| Formula | Symmetry | Case | Method | Remark | Result |
|---|---|---|---|---|---|
| amorphous indium gallium oxide with an atomic In:Ga ratio of 1:5 | - | Ga atom (bonded to 5 O at 1.80 to 2.08 Å), defect-free, melt-quenched sample 5 | LAK on r²SCAN geometries | such values missed their lab check; a learned potential made the glass | C_Q (e²qQ/h) of ⁷¹Ga -29.6 MHz |
| β-Si₃N₄(0001) surface with 6.0 NH₂/nm² and 6.0 NH/nm² | - | reaction N-H* + Ta(NtBu)(NMe2)3 → N-Ta(NtBu)(NMe2)2* + HNMe2 (first ligand exchange), lateral cell size 1.50 nm² | HSE06-D3(BJ)//r²SCAN+rVV10 with a ωB97M-V cluster correction | r2SCAN+rVV10 missed its lab check on barriers | ΔE‡ relative to the adsorbed reactants 0.78 eV; ETS relative to the separated reactants -0.18 eV; activation barrier for the reverse reaction, starting from the adsorbed products 0.78 eV; overall energy barrier including desorption (largest rise from any state to a subsequent one) 0.78 eV |
| amorphous indium gallium oxide with an atomic In:Ga ratio of 1:1 | - | In atom (bonded to 6 O; 3.92 Å from the defect) at interstitial H (charge -1; as a hydroxyl; nearest metals Ga at 2.3 Å, In at 2.6 Å, In at 2.7 Å, Ga at 2.7 Å and Ga at 2.7 Å) | DFT (r2SCAN) | such values missed their lab check, which had only other elements; a learned potential made the glass; metals trap two of the electrons, and in HSE06 such forms are almost never as stable as charge +1; includes a lasting rearrangement of the glass | ¹¹⁵In quadrupolar coupling constant C_Q 129 MHz; EFG asymmetry parameter η 0.30 |
| reaction Al(N(CH3)2)3* → Al(N(CH3)2)2* + N(CH3)2* on Al/Ni-terminated NiAl(110) precovered with 2.4 Me-amd per nm² | - | 1.64 nm² cell, Me-amd: N,N'-dimethylacetamidinate | harmonic transition-state theory on optB88-vdW//rev-vdW-DF2 | the same calculation in rev-vdW-DF2 missed its lab check on clean surfaces' barriers; the saddle has no imaginary mode on a rigid slab; may be too fast, as any rise to the separated fragments isn't counted | lg(k_fwd/s⁻¹) at 200 °C 2.3; lg(k_fwd/s⁻¹) at 300 °C 4.2; lg(k_fwd/s⁻¹) at 400 °C 5.5 |
| 4H-SiC | - | O at an interstitial site adjacent to antisite Si on the C sublattice, k configuration on the C sublattice, M(q = +3) = 1 μ_B, M(q = +2) = 0 μ_B | hybrid DFT (HSE06) | one charge is never the lowest (negative U); such energies were too low in their lab check | vertical emission energy for radiative capture of an electron by the defect in charge state +3 2.51 eV; optical ionization energy (vertical) for hole detrapping from charge +3 0.63 eV |
| tetragonal SrTiO3 | I4/mcm | vacancy of Ti, net spin 1 μB at charge -3 and 0 μB at charge -4 | DFT (r2SCAN) | one charge is never the lowest (negative U); one charge would lose its carrier to a band; depends on the cell's size; may include a distortion of the host itself; such barriers missed their lab check, and real ones can be far lower | classical electron-capture energy barrier from the crossing of the configuration-coordinate curves, initial charge -3 0.11 eV |
| beta-Ga₂O₃ | #12 | Li substitutional on Ga, charge -1, spin 1/2, on the Ga site with 4 O at a mean 1.84 Å, about Cs symmetry, nucleus: Ga with 4 O at 1.78 to 1.88 Å, 3.48 Å from the atom with the most spin, mean of 2 alike | r²SCAN on HSE06 geometries | the sign means little, as η is near 1 | e²qQ/h for ⁶⁹Ga 22.4 MHz |
| amino-functionalized (001) facet of monoclinic-phase HfO₂, carrying 3.8 NH₂ bridges and 3.8 OH bridges per nm² | - | surface Hf atom (bonded to 5 O and N, and to O of the adsorbate; 1.2 Å below the adsorbate-free surface's top heavy atom) beside intact adsorbed acetylacetone (enol), coverage 0.95 × 10¹⁴ cm⁻² | PBEsol ΔSCF on r²SCAN+rVV10 geometries | its lab check passed, but had no case like this; the surface is metastable, as it has a lower form; at best metastable, as a reacted form is lower; less sure for a transition metal in a compound | hafnium 4f7/2 core-electron binding energy shift (ΔCEBE) from the same level in the substrate -0.03 eV |
| bare Si(100), with buckled dimers (p(2×2)) | - | surface Si atom (bonded to 3 Si, and to Si of the adsorbate; 0.4 Å below the adsorbate-free surface's top heavy atom) beside intact adsorbed SiH2(NEt2)2, coverage 0.42 per nm² | HSE06 ΔSCF on r²SCAN+rVV10 geometries | its lab check passed, but had no case like this; partly dissociated, with a bond stretched by over 18%; at best metastable, as a reacted form is lower | Si 2p3/2 binding energy (referenced to the vacuum level of the adsorbate-free surface, calibrated to one measured line) 104.30 eV; silicon 2p3/2 core-electron binding energy shift (ΔCEBE) from the same level in the substrate 0.01 eV |
| monoclinic ZrO2 | P21/c | vanadium (V, which isn't a vacancy) on Zr's site, in its lowest form at each charge | DD-r²SCAN | not checked against measurements | lowest principal value of the defect elastic dipole, q = +1, Fermi energy at the valence-band maximum (expansion positive) -15.7 eV; intermediate principal component of the defect elastic dipole in charge state +1, Fermi energy at the valence-band maximum, positive for a defect that expands the host -6.1 eV; most positive principal value of the elastic dipole tensor for charge state +1, Fermi level pinned at the VBM (positive for an expansive defect) 3.8 eV |
| luzonite Ga3AlAs4 | P-43m | vanadium (V, which isn't a vacancy) on Ga's site, an ordered alloy, in the growth that favours it most, with chemical potentials relative to the elements of -0.57 eV for V and -0.15 eV for Ga | r²SCAN with HSE06 band edges | not checked against measurements | defect formation energy ΔHD,q (q = +2, EF = EV) 1.89 eV; defect formation energy ΔHD,q (q = 0, EF = EV) 1.20 eV; defect formation energy ΔHD,q (q = -1, EF = EV) 2.65 eV; defect formation energy ΔHD,q (q = -2, EF = EV) 4.89 eV; ΔHf (EF = E_VBM + Eg/2) 1.20 eV |
| BCl3 adsorbed on bare Cu(110) | - | coverage 0.93 per nm², intact | rev-vdW-DF2 | the same calculation in r2SCAN+rVV10 missed its lab check | energy of adsorption, negative when adsorption is favorable -0.94 eV |
| exchange reaction RuH₂(O)F₂(g) + AlH₃(g) → RuH₃(O)F(g) + AlH₂F(g) | - | - | ωB97X-D3(BJ) | a species has a lower, rearranged form | Ru–F bond distance (reacting bond, first reactant) 1.87 Å; Ru-F Mayer BO (reacting bond, reactant 1) 0.75; first reactant's Hirshfeld charge on ruthenium 0.75 e |
| rhombohedral LaAlO₃ | #167 | N substitutional on O adjacent to a N substitutional on O, charge-state-specific ground-state geometry | DFT (r2SCAN) | rough, as the host's stress is far from linear; the supercell may bias an open shell's anisotropy; not checked against measurements | strain derivative of the defect formation energy, dE_f/dε, for biaxial tension in the (001) plane, q = +3, EF at the VBM -293 meV/%; rate of change of the formation energy with uniaxial-stress tensile strain along [100], q = +3, Fermi energy at the valence band edge, lowest value over orientations -78 meV/%; maximum strain derivative of the defect formation energy over orientations, uniaxial tension along [100], charge state +3, Fermi level at the VBM -43 meV/% |
| (001) surface of SnF₄ | - | reaction Sn* + 4 F* + CH3CN(g) → Sn vacancy + SnF4(CH3CN)(g) at a top Sn atom (originally bonded to 6 F), A = 1.65 nm² per surface cell | HSE06-D3(BJ)//r²SCAN+rVV10 | not checked against measurements | energy change of the overall reaction per etched atom 3.26 eV |
| bare, unpassivated (110) RuAl | - | surface Al atom (bonded to 6 Ru and 3 Al, and to C of the adsorbate; 0.1 Å below the adsorbate-free surface's top heavy atom) beside intact adsorbed phenol, coverage 1.00 × 10¹⁴ cm⁻² | r²SCAN on r²SCAN+rVV10 geometries | - | atoms-in-molecules (AIM) charge on Al in the ground state 1.95 e; Bader charge on core-ionised Al, counting the hole's positive charge 0.60 e |